{"formula": "Ti-doped m-HfO2 (P21/c), 6.25 cat% Ti", "case": "zero pressure, one Hf30Ti2O64 SQS", "xc": "HSE06", "remark": "not checked against measurements", "shortest pseudocubic lattice parameter [angstrom]": 5.109, "intermediate pseudo-cubic cell parameter [angstrom]": 5.154, "longest pseudocubic lattice constant [angstrom]": 5.293}
{"formula": "tetragonal (P42/nmc) ZrO2 with Mg on 3.12% of the cation sites and compensating vacancies on 1.56% of the O sites", "case": "clamped to the polar phase's (111) plane at +3% biaxial strain, in its own lowest orientation, one quasi-random Zr31MgO63 cell", "xc": "LDA", "remark": "not checked against measurements; the tetragonal cell is distorted, and is tetragonal only on average", "shortest pseudocubic lattice parameter [angstrom]": 5.074, "intermediate pseudo-cubic cell parameter [angstrom]": 5.094, "longest pseudocubic lattice constant [angstrom]": 5.185}
{"formula": "antipolar Pbca-ZrO2 with 6.25% of the host cations replaced by gallium and 6.25% by tantalum", "case": "zero pressure, one Zr28Ga2Ta2O64 SQS", "xc": "r2SCAN+rVV10", "remark": "not checked against measurements", "shortest pseudocubic lattice parameter [angstrom]": 5.004, "intermediate pseudo-cubic cell parameter [angstrom]": 5.061, "longest pseudocubic lattice constant [angstrom]": 5.232}
{"formula": "m-HfO2 (space group P21/c) with substitutional Gd at 6.25% and Sc at 6.25% of cation sites plus charge-compensating vacancies at 3.12% of O sites", "case": "zero pressure, one Hf28Gd2Sc2O62 SQS", "xc": "r2SCAN+rVV10", "remark": "not checked against measurements", "shortest pseudocubic lattice parameter [angstrom]": 5.135, "intermediate pseudo-cubic cell parameter [angstrom]": 5.177, "longest pseudocubic lattice constant [angstrom]": 5.285}
{"formula": "monoclinic (P21/c) ZrO2 with Ge on 6.25% of the cation sites", "case": "clamped to the polar phase's (111) plane at 0% biaxial strain, in its own lowest orientation, one quasi-random Zr30Ge2O64 cell", "xc": "r2SCAN+rVV10", "remark": "not checked against measurements; the monoclinic phase is strongly distorted", "shortest pseudocubic lattice parameter [angstrom]": 5.075, "intermediate pseudo-cubic cell parameter [angstrom]": 5.170, "longest pseudocubic lattice constant [angstrom]": 5.396}
{"formula": "t-ZrO2:Al (P42/nmc) with 12.5% Al on the cation sublattice and 3.12% charge-compensating V_O on the O sublattice", "case": "zero pressure, one Zr28Al4O62 SQS", "xc": "LDA", "remark": "not checked against measurements; the tetragonal cell is distorted, and is tetragonal only on average", "shortest pseudocubic lattice parameter [angstrom]": 5.001, "intermediate pseudo-cubic cell parameter [angstrom]": 5.031, "longest pseudocubic lattice constant [angstrom]": 5.095}
{"formula": "Be-doped monoclinic Hf0.5Zr0.5O2 (P21/c) with Be on 3.12% of cation sites and charge-compensating vacancies on 1.56% of O sites", "case": "in-plane lattice fixed to the polar phase's (111) plane at +2% biaxial strain, most stable orientation of this phase, one Zr16Hf15BeO63 special quasirandom structure", "xc": "r2SCAN+rVV10", "remark": "not checked against measurements", "shortest pseudocubic lattice parameter [angstrom]": 4.954, "intermediate pseudo-cubic cell parameter [angstrom]": 5.119, "longest pseudocubic lattice constant [angstrom]": 5.316}
{"formula": "vacancy-compensated N-doped Hf0.5Zr0.5O2 (monoclinic, P21/c) with 6.25% N on anion sites and 3.12% vacancies on O sites", "case": "zero pressure, one Hf16Zr16O58N4 SQS", "xc": "HSE06", "remark": "not checked against measurements", "shortest pseudocubic lattice parameter [angstrom]": 5.155, "intermediate pseudo-cubic cell parameter [angstrom]": 5.186, "longest pseudocubic lattice constant [angstrom]": 5.317}
{"formula": "Sn-doped m-HfO2 (P21/c), 6.25 cat% Sn", "case": "in-plane lattice fixed to the polar phase's (111) plane at 0% biaxial strain, most stable orientation of this phase, one Hf30Sn2O64 special quasirandom structure", "xc": "r²SCAN", "remark": "not checked against measurements", "shortest pseudocubic lattice parameter [angstrom]": 5.055, "intermediate pseudo-cubic cell parameter [angstrom]": 5.174, "longest pseudocubic lattice constant [angstrom]": 5.412}
{"formula": "non-polar orthorhombic (Pbcn) HfO2 with uncompensated vacancies on 3.12% of the O sites", "case": "clamping: polar-phase (001) plane at 0% biaxial strain, orientation: lowest in energy for this phase, cell: Hf32O62", "xc": "r²SCAN", "remark": "not checked against measurements", "shortest pseudocubic lattice parameter [angstrom]": 5.028, "intermediate pseudo-cubic cell parameter [angstrom]": 5.245, "longest pseudocubic lattice constant [angstrom]": 5.615}
{"formula": "Ge-doped m-Hf0.5Zr0.5O2 (P21/c), 6.25 cat% Ge", "case": "in-plane lattice fixed to the polar phase's (001) plane at +3% biaxial strain, most stable orientation of this phase, one Hf15Zr15Ge2O64 special quasirandom structure", "xc": "r²SCAN", "remark": "not checked against measurements", "shortest pseudocubic lattice parameter [angstrom]": 5.079, "intermediate pseudo-cubic cell parameter [angstrom]": 5.179, "longest pseudocubic lattice constant [angstrom]": 5.461}
{"formula": "yttrium and tantalum co-doped ZrO2, monoclinic P21/c polymorph, 3.12% and 3.12% of cation sites respectively", "case": "zero pressure, one Zr30YTaO64 SQS", "xc": "LDA", "remark": "not checked against measurements", "shortest pseudocubic lattice parameter [angstrom]": 5.088, "intermediate pseudo-cubic cell parameter [angstrom]": 5.185, "longest pseudocubic lattice constant [angstrom]": 5.239}
{"formula": "monoclinic (P21/c) HfO2 with Sm on 6.25% of the cation sites and compensating vacancies on 1.56% of the O sites", "case": "stress-free, one quasi-random Hf30Sm2O63 cell", "xc": "r²SCAN", "remark": "not checked against measurements", "shortest pseudocubic lattice parameter [angstrom]": 5.160, "intermediate pseudo-cubic cell parameter [angstrom]": 5.196, "longest pseudocubic lattice constant [angstrom]": 5.332}
{"formula": "t-ZrO2:Dy (P42/nmc) with 12.5% Dy on the cation sublattice and 3.12% charge-compensating V_O on the O sublattice", "case": "zero pressure, one Zr28Dy4O62 SQS", "xc": "r²SCAN", "remark": "not checked against measurements", "shortest pseudocubic lattice parameter [angstrom]": 5.143, "intermediate pseudo-cubic cell parameter [angstrom]": 5.144, "longest pseudocubic lattice constant [angstrom]": 5.177}
{"formula": "aluminum–gallium co-doped tetragonal ZrO2 (P42/nmc), on 3.12% and 3.12% of cation sites respectively, with 1.56% of O sites vacant as compensation", "case": "zero pressure, one Zr30AlGaO63 SQS", "xc": "r²SCAN", "remark": "not checked against measurements", "shortest pseudocubic lattice parameter [angstrom]": 5.079, "intermediate pseudo-cubic cell parameter [angstrom]": 5.079, "longest pseudocubic lattice constant [angstrom]": 5.219}
{"formula": "La-doped monoclinic Hf0.5Zr0.5O2 (P21/c) with La on 6.25% of cation sites and charge-compensating vacancies on 1.56% of O sites", "case": "in-plane lattice fixed to the polar phase's (001) plane at -1% biaxial strain, most stable orientation of this phase, one Hf15Zr15La2O63 special quasirandom structure", "xc": "r2SCAN+rVV10", "remark": "not checked against measurements", "shortest pseudocubic lattice parameter [angstrom]": 5.015, "intermediate pseudo-cubic cell parameter [angstrom]": 5.228, "longest pseudocubic lattice constant [angstrom]": 5.313}
{"formula": "Ti-alloyed polar Pca2₁ Hf0.5Zr0.5O2 with Ti on 6.25% of cation sites", "case": "in-plane lattice fixed to the polar phase's (001) plane at 0% biaxial strain, most stable orientation of this phase, one Hf15Zr15Ti2O64 special quasirandom structure", "xc": "r2SCAN+rVV10", "remark": "not checked against measurements", "shortest pseudocubic lattice parameter [angstrom]": 5.019, "intermediate pseudo-cubic cell parameter [angstrom]": 5.049, "longest pseudocubic lattice constant [angstrom]": 5.243}
{"formula": "HfO2:Ta,N (P21/c monoclinic) with 3.12% cation-site Ta and 1.56% anion-site N", "case": "zero pressure, one Hf31TaO63N SQS", "xc": "PBEsol", "remark": "not checked against measurements", "shortest pseudocubic lattice parameter [angstrom]": 5.093, "intermediate pseudo-cubic cell parameter [angstrom]": 5.171, "longest pseudocubic lattice constant [angstrom]": 5.272}
{"formula": "tetragonal P42/nmc HfO2 with Ce substituting 18.8% of the cations", "case": "zero pressure, one Hf26Ce6O64 SQS", "xc": "LDA", "remark": "the tetragonal cell is distorted, and is tetragonal only on average", "shortest pseudocubic lattice parameter [angstrom]": 5.096, "intermediate pseudo-cubic cell parameter [angstrom]": 5.098, "longest pseudocubic lattice constant [angstrom]": 5.154}
{"formula": "Ti-doped m-HfO2 (P21/c), 12.5 cat% Ti", "case": "in-plane lattice fixed to the polar phase's (001) plane at +2% biaxial strain, most stable orientation of this phase, one Hf28Ti4O64 special quasirandom structure", "xc": "r2SCAN+rVV10", "remark": "not checked against measurements", "shortest pseudocubic lattice parameter [angstrom]": 5.077, "intermediate pseudo-cubic cell parameter [angstrom]": 5.077, "longest pseudocubic lattice constant [angstrom]": 5.316}
{"formula": "polar orthorhombic (Pca21) HfO2 with Sr on 3.12% of the cation sites and compensating vacancies on 1.56% of the O sites", "case": "clamped to the polar phase's (001) plane at -1% biaxial strain, in its own lowest orientation, one quasi-random Hf31SrO63 cell", "xc": "PBEsol", "remark": "not checked against measurements", "shortest pseudocubic lattice parameter [angstrom]": 4.973, "intermediate pseudo-cubic cell parameter [angstrom]": 5.099, "longest pseudocubic lattice constant [angstrom]": 5.188}
{"formula": "vacancy-compensated Ga-doped Hf0.5Zr0.5O2 in the antipolar Pbca structure, 6.25% Ga on cation sites, 1.56% V_O on O sites", "case": "in-plane lattice fixed to the polar phase's (111) plane at +3% biaxial strain, most stable orientation of this phase, one Hf15Zr15Ga2O63 special quasirandom structure", "xc": "r2SCAN+rVV10", "remark": "not checked against measurements", "shortest pseudocubic lattice parameter [angstrom]": 5.077, "intermediate pseudo-cubic cell parameter [angstrom]": 5.123, "longest pseudocubic lattice constant [angstrom]": 5.277}
{"formula": "La-doped monoclinic ZrO2 (P21/c) with La on 6.25% of cation sites and charge-compensating vacancies on 1.56% of O sites", "case": "in-plane lattice fixed to the polar phase's (111) plane at +2% biaxial strain, most stable orientation of this phase, one Zr30La2O63 special quasirandom structure", "xc": "PBEsol", "remark": "not checked against measurements", "shortest pseudocubic lattice parameter [angstrom]": 4.999, "intermediate pseudo-cubic cell parameter [angstrom]": 5.155, "longest pseudocubic lattice constant [angstrom]": 5.354}
{"formula": "tetragonal P42/nmc phase of Hf0.5Zr0.5O2 with Si on 6.25% of the cation sublattice and charge-uncompensated vacancies on 3.12% of the O sublattice", "case": "zero pressure, one Hf15Zr15Si2O62 SQS", "xc": "LDA", "remark": "not checked against measurements; the tetragonal cell is distorted, and is tetragonal only on average", "shortest pseudocubic lattice parameter [angstrom]": 4.999, "intermediate pseudo-cubic cell parameter [angstrom]": 5.014, "longest pseudocubic lattice constant [angstrom]": 5.110}